First-principles data

At the rev-vdW-DF2//r2SCAN+rVV10 level, WCl5 adsorbed on a full inhibitor layer of aniline (bound by aniline → C6H6N* + ½ H2; 2.7 per nm²), less one molecule per cell, on bare W(110) (1.48 nm² cell) (remark: not checked against measurements) shows an adsorption energy for molecular (undissociated) adsorption, negative if favourable of -4.63 eV.
According to transition-state theory on r2SCAN+rVV10, the reaction Hf(NMe2)4 → C8H23HfN4* + H* (by C-H scission; Hf(NMe2)4 = tetrakis(dimethylamido)hafnium) at a full inhibitor layer of aniline (bound by aniline → C6H6N* + H*; 4.5 per nm²) on clean C54-TiSi2(001) surface (supercell area 1.57 nm², p_gas = 10 Pa) (remark: not checked against measurements; a higher saddle may lie on the way; assumes that the H is carried off; the inhibitors move aside, over an unknown barrier; the slab has a lower form; with estimated vibrations) has a common logarithm of the net per-site reaction rate in s⁻¹ at 150 °C, competition from other reactions ignored of -31.4, a common logarithm of the net per-site reaction rate in s⁻¹ at 250 °C, competition from other reactions ignored of -26.8 and a common logarithm of the net per-site reaction rate in s⁻¹ at 350 °C, competition from other reactions ignored of -23.7.
According to transition-state theory on rev-vdW-DF2//r2SCAN+rVV10, the reaction CoCp(CO)2 → C7H4CoO2* + H* (by C-H scission; CoCp(CO)2 = dicarbonyl(cyclopentadienyl)cobalt) at a full inhibitor layer of acetic acid (bound by AcOH → C2H3O2* + ½ H2; 7.6 per nm²) on clean (0001) surface of ruthenium (supercell area 1.57 nm², p_gas = 10 Pa) (remark: not checked against measurements; a structure isn't fully relaxed; a surface atom is drawn up, over an unknown barrier; from a constrained structure, not a true saddle; the inhibitors move aside, over an unknown barrier; with estimated vibrations) has a log10 of the rate constant from the adsorbed state in s⁻¹ at 250 °C of -49.5.
According to rev-vdW-DF2//r2SCAN+rVV10, the reaction Ru(cymene)(chd·H)* + H2 → Ru(chd·H)(H2)* + cymene (with the co-reactant's H-H bond parted) on amorphous HfO2 with 6.7 OH per nm², carrying the product of O-H* + Ru(cymene)(chd) → O-Ru(cymene)(chd·H)* (1.19 nm² cell) (remark: not checked against measurements; a structure isn't fully relaxed; one patch of a glass that a learned potential made) has a reaction energy before product desorption, relative to the separated reactants of 0.18 eV, an E(separated products) − E(separated reactants) of 0.84 eV, a reaction energy from the separated reactants to the separated products, with the surface annealed of 0.39 eV and a product desorption energy of 0.67 eV.
According to r2SCAN+rVV10, the reaction O-H* + TiI4 → O-TiI3* + HI at a full inhibitor layer of (dimethylamino)trimethylsilane (bound by SiMe3(NMe2) + H* → SiC3H9* + C2H7N; 2.8 per nm²), less one molecule per cell, on amorphous SiO2 with 4.1 OH per nm² (1.45 nm² cell) (remark: not checked against measurements; one patch of a glass that a learned potential made; the slab has a lower form) has a ΔE_TS (vs. separated reactants) of 0.34 eV, an activation barrier from the adsorbed state of 0.90 eV, a transition-state energy difference between the inhibited and uninhibited surfaces (inhibited − uninhibited, each at its best site) of 0.69 eV, a reaction energy before product desorption, relative to the separated reactants of 0.03 eV and an E(separated products) − E(separated reactants) of 0.19 eV.
At the transition-state theory on optB88-vdW//r2SCAN+rVV10 level, the reaction [C8H17S]* + Ru(tmm)(CO)3 → [C8H17S]Ru(tmm)(CO)2* + CO (Ru(tmm)(CO)3 = tricarbonyl(trimethylenemethane)ruthenium) at a full inhibitor layer of 1-octanethiol (bound by OctSH → C8H17S* + ½ H2; 5.6 per nm²), less one molecule per cell, on bare TiN(100) (1.78 nm² cell, gas at 10 Pa) (remark: not checked against measurements; from a constrained structure, not a true saddle; the reference layer relaxed to a lower form; with estimated vibrations) shows a log10 γ (γ = reaction probability per collision) at 250 °C of -33.5.
At the transition-state theory on HSE06-D3(BJ)//r2SCAN+rVV10 level, bis(cyclopentadienyl)ruthenium adsorbed on amorphous InGaZnO4 with 6.9 OH/nm² (cell footprint 1.16 nm²) (remark: not checked against measurements; one patch of a glass that a learned potential made; the slab has a lower form) shows an E_a(molecular desorption, 250 °C) in the Arrhenius rate law of 0.97 eV, a decadic logarithm of the molecular desorption rate constant in s⁻¹ at 150 °C of 4.9, a decadic logarithm of the molecular desorption rate constant in s⁻¹ at 250 °C of 7.2, a decadic logarithm of the molecular desorption rate constant in s⁻¹ at 350 °C of 8.7 and a decadic logarithm of the molecular desorption rate constant in s⁻¹ at 450 °C of 9.7.
According to transition-state theory on optB88-vdW//r2SCAN+rVV10, the reaction Hf(NMe2)4 → C8H23HfN4* + H* (by C-H scission; Hf(NMe2)4 = tetrakis(dimethylamido)hafnium) at a full inhibitor layer of octylphosphonic acid (bound by OctPO3H2 → PC8H18O3* + ½ H2; 5.4 per nm²), less one molecule per cell, on clean (111) surface of copper (supercell area 1.48 nm², p_gas = 10 Pa) (remark: not checked against measurements; from a constrained structure, not a true saddle; the inhibitors move aside, over an unknown barrier; the reference layer relaxed to a lower form; with estimated vibrations) has a log10 of the rate constant from the adsorbed state in s⁻¹ at 250 °C of -37.4.
According to r2SCAN+rVV10, H2 adsorbed on amorphous MoO3 with 4.1 OH per nm² (a model of molybdenum's native oxide), carrying the product of Mo(MeCp)(CO)2(NO) → Mo(MeCp)(CO)(NO)* + CO (cell footprint 1.46 nm²) (remark: not checked against measurements; one patch of a glass that a learned potential made; the precursor's own reaction is doubtful) has an adsorption energy for molecular (undissociated) adsorption, negative if favourable of -0.10 eV.
At the transition-state theory on optB88-vdW//r2SCAN+rVV10 level, the reaction Ru(dmbd)(CO)3 → RuC9H10O3* (in which the surface's O-H bond parts; Ru(dmbd)(CO)3 = tricarbonyl(2,3-dimethylbutadiene)ruthenium) on hydroxylated hexagonal La2O3(0001), with 10.0 OH per nm² (1.20 nm² cell, gas at 10 Pa) (remark: r2SCAN+rVV10 missed its lab check on sticking probabilities; the slab has a lower form; the surface has many forms, and lower ones may exist) shows an Arrhenius activation energy E_a with the adsorbed state as initial state, T = 250 °C of 0.55 eV, a log10 of the rate constant from the adsorbed state in s⁻¹ at 250 °C of 6.2, a log10 k_r (reverse reaction, k_r in s⁻¹) at 250 °C of 5.6 and a log10 of the one-way (forward) rate per site in s⁻¹ at 250 °C, with no reverse reaction of 0.1.
According to transition-state theory on optB88-vdW//r2SCAN+rVV10, the reaction HfCp(NMe2)3 → C11H22HfN3* + H* (by C-H scission, on the surface's metal atoms; HfCp(NMe2)3 = (cyclopentadienyl)tris(dimethylamido)hafnium) on Mo(110), with half a layer of O in threefold hollows (2×1) (1.12 nm² cell, gas at 10 Pa) (remark: r2SCAN+rVV10 missed its lab check on sticking probabilities; a lower path may exist; other bonds change too; with estimated vibrations) has a log10 k_r (reverse reaction, k_r in s⁻¹) at 250 °C of -0.7 and a log10 γ (γ = reaction probability per collision) at 250 °C of 0.0.
At the r2SCAN+rVV10 level, the reaction Hf(NMe2)4 → Hf(NMe2)3* + NMe2* (Hf(NMe2)4 = tetrakis(dimethylamido)hafnium) at a full inhibitor layer of butanal (bound by butanal → C4H7O* + ½ H2; 5.4 per nm²) on clean (111) surface of platinum (cell footprint 1.67 nm²) (remark: not checked against measurements; from a constrained structure, not a true saddle; the reference layer relaxed to a lower form) shows a ΔE_TS (vs. separated reactants) of 2.79 eV, an activation barrier from the adsorbed state of 3.41 eV and a transition-state energy difference between the inhibited and uninhibited surfaces (inhibited − uninhibited, each at its best site) of 6.17 eV.
At the r2SCAN+rVV10 level, the reaction Ru(dmpd)* + H2 → RuH* + Hdmpd on amorphous WO3 with 4.1 OH per nm² (a model of tungsten's native oxide), carrying the product of O-H* + Ru(dmpd)2 → O-Ru(dmpd)* + Hdmpd (1.46 nm² cell) (remark: not checked against measurements; one patch of a glass that a learned potential made; the precursor's own reaction is doubtful) shows an activation barrier from the adsorbed state of 0.36 eV, a ΔE_TS (vs. separated reactants) of -0.20 eV and a reaction energy before product desorption, relative to the separated reactants of -0.38 eV.
According to transition-state theory on rev-vdW-DF2//r2SCAN+rVV10, the reaction O-H* + WOCl4 → O-WOCl3* + HCl at a full inhibitor layer of aniline (bound by aniline + OH* → C6H6N* + H2O; 4.5 per nm²) on amorphous Al2O3 with 7.2 OH/nm² (supercell area 1.11 nm², p_gas = 10 Pa) (remark: not checked against measurements; from a constrained structure, not a true saddle; its electronic state is in doubt; one patch of a glass that a learned potential made; the slab has a lower form; with estimated vibrations) has a log10 of the rate constant from the adsorbed state in s⁻¹ at 400 °C of -19.2.